DFT (PBEsol) predicts that a neutral Ni_Pd center in monoclinic Hf2PdNiSi4 [Pm, monoclinic] (32-atom cell, from the pure elements) has a defect formation energy of 0.22 eV.

DFT (PBEsol) gives a neutral Cs_K center in monoclinic Cs2KInBr4 [P2/m, monoclinic] (32-atom cell, from the pure elements) a defect formation energy of -0.02 eV.